Calculations on NaLaNiRuO6 in R3 (element: Na) with r²SCAN+U yield a V_avg for complete Na removal of 4.25 V.
With r²SCAN+U, we obtain for Na2Mn3(AsO4)3 in C2/c (element: Na) a V_avg for complete Na removal of 3.68 V.